Calculated properties

MgZr₅ (R3̄m) by r2SCAN => energy of formation 0.0 eV per atom
LiBeCl₃ (C2/m) by r2SCAN0 => energy of formation -1.8 eV per atom
VRhSn (F4̄3m) by r2SCAN => energy of formation -0.3 eV per atom
CsIF6 (Fm-3m) by r2SCAN => energy of formation -2.0 eV per atom